Simulation summary

Compound, Symmetry, Theory, Result
SrLa2Co, R-3m, r2SCAN, density of states at the Fermi energy 0.77 per eV per atom
Rb3Sc3ZrSe8, R-3m, r2SCAN+rVV10, ab-plane hole mass 0.39 m0; hole effective mass along the c axis 11 m0